formula  space group  functional  remark  result
(100) Sr3In2P4 surface  No. 58  DFT (r2SCAN)  -  ionization potential 3.2 eV
Te2O5  No. 4  HSE06 with spin-orbit coupling  -  difference between the direct and fundamental band gaps (HSE06+SOC) 0.20 eV; SOC-induced band gap narrowing (HSE06) 0.01 eV
Zr4CN3  No. 12  DFT (r2SCAN)  97% if the elements aren't told apart  Wulff area fraction of the main facet family 65 %
InGa3N4  No. 31  r2SCAN+rVV10  -  elastic shear modulus 94 GPa; Young's modulus (Y) 241 GPa